DFT results

Calculations on the reaction CH3C(CH2)C(C)CH2* + O* → CH2C(C)C(CH2)CH2* + OH* on Ru(10-15) with RPBE//rev-vdW-DF2 (remark: not checked against measurements) yield a ΔrE for separately adsorbed species of 0.42 eV.
Calculations on the dissociation of adsorbed Ti(CH3NCH2) into adsorbed Ti and adsorbed CH3NCH2 on the mixed N/Ti-terminated TiN(100) surface with RPBE//rev-vdW-DF2 (remark: this method puts whole depositions too far uphill) yield a ΔrE for separately adsorbed species of 1.60 eV.